{"formula": "F-covered monoclinic HfO2(-111), 18.3 F atoms/nm²", "case": "reaction Hf* + F* + H(Me2amd)(g) → Hf(Me2amd)* + HF(g) (Me2amd = N,N'-dimethylacetamidinate) at a top Hf atom (originally bonded to already come out onto the surface, 6.3 Å from its site, and has 6 F), in a rebuilt form of the surface, 1.31 nm² cell", "xc": "ωB97M-V//r2SCAN+rVV10", "remark": "not checked against measurements; the surface has many rebuilt forms, and lower ones may exist; the surface is metastable, as it has a lower form", "reaction energy of the ligand's uptake [eV]": -0.02}
{"formula": "amorphous InGaZnO4", "case": "Zn atom (bonded to 5 O; 3.63 Å from the defect) at interstitial H (charge +1; as a hydroxyl; nearest metals Zn at 2.4 Å, Zn at 2.5 Å, Zn at 2.6 Å, In at 2.7 Å and Zn at 2.9 Å)", "xc": "DFT (r2SCAN)", "remark": "not checked against measurements; a learned potential made the glass; includes a lasting rearrangement of the glass; without the cell's charged background, about 0.2 eV higher per unit of positive charge; with the core hole its sign may differ", "initial-state Zn 1s binding-energy shift (relative to its element's mean in the defect-free film) [eV]": 0.09, "initial-state Zn 1s binding-energy shift (relative to the same atom without the defect) [eV]": 0.03}
{"formula": "gaseous RhF3", "case": "name: rhodium trifluoride", "xc": "ωB97M-V without VV10//ωB97X-D3(BJ)", "remark": "not checked against measurements", "mean static electronic polarizability [Å³]": 5.33}
{"formula": "bond cleavage in isolated Ru(O2CH)2⁻ giving Ru(O2CH)⁻ + O2CH", "xc": "ωB97M-V//ωB97X-D3(BJ)", "remark": "not checked against measurements; a ground state's spin is unsure", "dissociation energy at 0 K [eV]": 4.97}
{"formula": "the gas-phase dissociative electron attachment e⁻ + nBuOH → nPr + CH2OH⁻", "case": "parent molecule: 1-butanol", "xc": "PBE0-D3(BJ)//ωB97X-D3(BJ)", "remark": "not checked against measurements", "thermochemical threshold energy at 0 K [eV]": 3.88}
{"formula": "reaction AsH2(NH2)(g) + e⁻ → AsH2⁺(g) + NH2⁻(g) + e⁻", "xc": "r2SCAN-D4//ωB97X-D3(BJ)", "remark": "not checked against measurements", "thermochemical threshold energy at 0 K [eV]": 11.64}
{"formula": "interstitial hydrogen in amorphous indium gallium zinc oxide (In:Ga:Zn = 10:1:1)", "case": "177-atom sample no. 7, Fermi level at the conduction band minimum, against ½H2", "xc": "DFT (r2SCAN)", "remark": "a learned potential made the glass; not checked against measurements; the trap may ionise in a larger cell; includes a lasting rearrangement of the glass", "formation energy at the most stable site (charge -1, as a hydroxyl beside two trapped electrons) [eV]": 0.06}
{"formula": "amorphous phase of In-Ga-Zn-O with 1:4:1 cation stoichiometry", "case": "O atom (bonded to 2 In and 1 Ga; 3.56 Å from the defect) at an O vacancy (charge +2; the missing O was bonded to 2 In and 1 Ga; nearest metals Ga at 2.2 Å, In at 2.5 Å, In at 2.6 Å, Ga at 3.1 Å and In at 3.4 Å)", "xc": "LAK on r2SCAN geometries", "remark": "such values missed their lab check; a learned potential made the glass", "quadrupole coupling C_Q of ¹⁷O [MHz]": 4.46}